Calculated properties

formula; symmetry; method; remark; highest phonon wavenumber at q = 0 (without LO–TO splitting) [cm^-1]
CuGeAs2; I-42d; PET-OMAD-S (machine-learned potential); without LO-TO splitting; 252
Rb2In2SiGe3O12; P1; DFT-r2SCAN; without LO-TO splitting; 966